First-principles data

InGa₂PBi₂ in I4̄m2 by hybrid DFT (HSE06) -> density of states within about 0.2 eV of the Fermi level 0.027 states/eV per atom
PtSbTe in Pmn2₁ by HISS -> density of states within about 0.2 eV of the Fermi level 0.420 states/eV per atom
2H-TaS₂, -3% biaxial strain in the (0001) plane by DFT-LDA -> density of states within about 0.2 eV of the Fermi level 0.721 states/eV per atom, energy relative to the unstrained cell 30.13 meV/atom, mean in-plane stress, positive in tension -9.239 GPa
NbTaAl₆ intermetallic in P4/mmm by vdW-DF-C09 (remark: doubtful: the average over energy may be far from the value at the Fermi level itself, and can even change the other way) -> density of states within about 0.2 eV of the Fermi level 0.142 states/eV per atom